DFT results

tetragonal (P42/nmc) Hf0.5Zr0.5O2 with Mg on 6.25% of the cation sites and Nb on 12.5% of the cation sites, stress-free, one quasi-random Hf13Zr13Nb4Mg2O64 cell / r²SCAN+rVV10 (remark: the tetragonal cell is distorted, and is tetragonal only on average) / average AIM (Bader) charge of Nb 2.87 e / average AIM (Bader) charge of Hf 2.73 e / average AIM (Bader) charge of Zr 2.69 e / average AIM (Bader) charge of Mg 1.77 e / average AIM (Bader) charge of O -1.34 e